{"formula": "BiMg2O2(PO4)", "sg": "Cmcm", "xc": "DFT (r2SCAN)", "bulk modulus B_0 [GPa]": 97}
{"formula": "VPd₁₅B₈", "sg": "Cm, no. 8", "xc": "DFT-LDA", "bulk modulus B_0 [GPa]": 216}